Y(OH)2Br in P21/m; r2SCAN+rVV10; electric field gradient Vzz at Y: 7.76 ×10²¹ V/m²; asymmetry parameter of the electric field gradient at Y: 0.14; electric field gradient Vzz at Br: -10.1 ×10²¹ V/m²; asymmetry parameter of the electric field gradient at Br: 0.93; magnitude of e²qQ/h at the Br site: 75.3 MHz; highest NQR transition frequency for Br: 42.8 MHz